First-principles data

Q: What does HSE06 hybrid DFT give for Mn<sub>Cr</sub> (site 1 of 2) in orthorhombic Cr<sub>3</sub>C<sub>2</sub> (space group Cmcm, orthorhombic) (1 in 18)?
A: The density of states within about 0.4 eV of the Fermi level is 0.498 states/eV per atom.

Q: What does r2SCAN meta-GGA give for the (1 1 0) facet of monoclinic Rb<sub>2</sub>TaF<sub>2</sub>Br<sub>4</sub> (space group C2/m, monoclinic) (5.9 Å film)?
A: The work function is 3.63 eV.

Q: What does GFN1-xTB (tight binding) give for tetragonal Co<sub>4</sub>NiSi<sub>10</sub> (space group I4/mmm, tetragonal)?
A: The shear modulus (Hill average) is 40.01 GPa, the Young's modulus (Hill average) is 110.1 GPa, the elastic constant C11 is 218.0 GPa, the elastic constant C12 is 106.5 GPa, the elastic constant C13 is 128.9 GPa and the elastic constant C33 is 174.0 GPa.

Q: What does r2SCAN meta-GGA give for an ultrathin sheet of monoclinic NbSn<sub>3</sub>S<sub>8</sub> (space group P2/m, monoclinic) (1 layer) (remark: doubtful: the cells may differ in a second way, such as a distortion that only some of them made, so their differences needn't come from the stated change)?
A: The density of states within about 0.2 eV of the Fermi level is 0.165 states/eV per atom.

Task: estimate the optB86b-vdW result for FeCoSi (space group Pnma).
Answer: density of states within about 0.4 eV of the Fermi level 1.156 states/eV per atom, spin polarisation near the Fermi level -26.77 % and largest spin moment on one atom 1.328 μB

Q: What does r2SCAN meta-GGA give for orthorhombic Hf<sub>2</sub>Ta<sub>4</sub>SiGe<sub>3</sub> (space group Amm2, orthorhombic)?
A: The density of states within about 0.4 eV of the Fermi level is 0.291 states/eV per atom, the shear modulus (Hill average) is 115.1 GPa, the Young's modulus (Hill average) is 286.6 GPa, the energy of mixing from HfTa2Si2 and HfTa2Ge2 in the P4/mbm structure is -0.354 meV/atom, the Poisson's ratio (Hill average) is 0.245 and the longitudinal speed of sound in a polycrystal is 5.110 km/s.

Task: estimate the r2SCAN meta-GGA result for neutral Ti<sub>In</sub> in cubic Ti<sub>3</sub>In (space group Pm-3n, cubic) (32-atom cell).
Answer: density of states within about 0.4 eV of the Fermi level 1.300 states/eV per atom

Task: estimate the GGA-PBEsol result for neutral V<sub>Hf</sub> (next to 4 Ge) in triclinic Hf<sub>3</sub>Ge (space group P1, triclinic) (32-atom cell).
Answer: density of states within about 0.4 eV of the Fermi level 0.905 states/eV per atom

Task: estimate the r²SCAN+D3(BJ) result for neutral Pt<sub>Zr</sub> in trigonal Zr<sub>2</sub>PtS<sub>6</sub> (space group P-3m1, trigonal) (36-atom cell).
Answer: mean outward shift of the defect site's first shell of neighbours -0.111 Å and largest shift of a host atom 0.122 Å

Task: estimate the GGA-PBEsol result for the (1 1 0) facet of cubic TiNb<sub>3</sub> (space group Fm-3m, cubic) (13.8 Å film).
Answer: computed band gap 0.00 eV

Q: What does r²SCAN0 give for In<sub>Ga</sub> in hexagonal VGaO<sub>3</sub> (space group P6<sub>3</sub>/mmc, hexagonal) (1 in 8)?
A: The net spin moment of the cell is 16 μB and the largest spin moment on one atom is 1.908 μB.

Task: estimate the HSE06 hybrid DFT result for neutral S<sub>i</sub> in hexagonal BaSi<sub>2</sub> (space group P6/mmm, hexagonal) (36-atom cell, Ba-rich) (remark: doubtful: it includes the strain energy of another functional's geometry).
Answer: formation energy 0.58 eV

Task: estimate the PBEsol+DMFT result for a neutral Cr vacancy in CrMnCoSi (space group F-43m) (32-atom cell).
Answer: largest lasting moment of a d shell in the paramagnet 3.249 μB and largest instantaneous moment of a d shell 3.471 μB

Q: What does r²SCAN+rVV10 give for an ultrathin sheet of trigonal RhPCl<sub>2</sub> (space group P3m1, trigonal) (3 layers)?
A: The cleavage energy is 0.35 J/m².

Task: estimate the HSE06 hybrid DFT result for monoclinic Zr<sub>4</sub>AsSe<sub>3</sub>S<sub>2</sub> (space group C2/m, monoclinic) (remark: doubtful: it includes the strain energy of another functional's geometry).
Answer: energy of mixing from Zr4AsSe5 and Zr4AsS5 in the C2/m structure -3.372 meV/atom

Q: What does HSE06 hybrid DFT give for C substituting for N (site 3 of 4) in Zr3Ti5N8 (space group R-3m) (12.5% C)?
A: The density of states within about 0.4 eV of the Fermi level is 0.290 states/eV per atom.

Task: estimate the r2SCAN meta-GGA result for neutral Rh<sub>i</sub> in cubic Lu<sub>4</sub>Rh<sub>7</sub>Ge<sub>6</sub> (space group Im-3m, cubic) (34-atom cell, from the pure elements).
Answer: formation energy 2.58 eV

Q: What does HSE06+D3(BJ) give for monoclinic In<sub>3</sub>GaTeSe<sub>3</sub> (space group Pm, monoclinic)?
A: The computed band gap is 1.21 eV.

Task: estimate the PBEsol+D3 result for the (0 0 1) facet of monoclinic NaSbS<sub>2</sub> (space group C2/c, monoclinic) (5.7 Å film).
Answer: electron affinity 3.92 eV

Q: What does PET-OMAD-S (machine-learned potential) give for orthorhombic Cu<sub>2</sub>SiS<sub>3</sub> (space group Cmc2<sub>1</sub>, orthorhombic)?
A: The formation energy is -0.49 eV per atom.

Q: What does rVV10 give for phosphorus replacing sulfur (P_{S}) (site 1 of 6) in HfZrTiS₆ (space group P3m1) (1 in 24)?
A: The substitution energy is 2.61 eV.

Q: What does HSE12 give for monoclinic VSnS<sub>4</sub> (space group P2<sub>1</sub>/c, monoclinic)?
A: The computed band gap is 0.00 eV.

Q: What does TM give for Cu3Au-type PdCu<sub>3</sub>?
A: The density of states within about 0.4 eV of the Fermi level is 0.401 states/eV per atom.

Q: What does HSE06 hybrid DFT give for a neutral Zr vacancy in HfZr3N (space group Pm-3m) (40-atom cell)?
A: The density of states within about 0.4 eV of the Fermi level is 0.693 states/eV per atom.

Task: estimate the MACE-MPA-0 (machine-learned potential) result for hexagonal TaRu<sub>5</sub> (space group P-62m, hexagonal).
Answer: formation energy -0.10 eV per atom

Q: What does r2SCAN meta-GGA give for Pb<sub>Si</sub> in tetragonal Nb<sub>3</sub>Si<sub>2</sub> (space group P4/mbm, tetragonal) (1 in 12)?
A: The density of states within about 0.4 eV of the Fermi level is 0.539 states/eV per atom.

Task: estimate the PBEsol+D3(BJ) result for an ultrathin sheet of monoclinic SnGeS<sub>2</sub>Se<sub>2</sub> (space group Cm, monoclinic) (1 layer) (remark: doubtful).
Answer: ionization potential 5.86 eV

Q: What does HSE06 hybrid DFT give for a (001) thin film of Nb<sub>2</sub>W (about 10 Å thick, with Si for the outermost Nb)?
A: The computed band gap is 0.00 eV.

Q: What does HSE03 give for the (10-10) facet of trigonal IrRhPd (space group P-3m1, trigonal) (4.7 Å film) (remark: doubtful: it includes the strain energy of another functional's geometry)?
A: The surface energy is 2.28 J/m².

Q: What does r²SCAN+D3(BJ)+SOC give for monoclinic Bi<sub>5</sub>SbS<sub>3</sub>Te<sub>6</sub> (space group Cm, monoclinic)?
A: The formation energy is -0.20 eV per atom.

Task: estimate the HSEsol result for B<sub>C</sub> (site 4 of 6) in rhombohedral Sn<sub>2</sub>Si<sub>5</sub>C<sub>6</sub>Ge (space group R3m, rhombohedral) (1 in 18).
Answer: density of states within about 0.4 eV of the Fermi level 0.042 states/eV per atom

Q: What does MS1 give for a sheet of CuTeSeCl (space group P21/c) (3 layers)?
A: The ionization potential is 5.22 eV.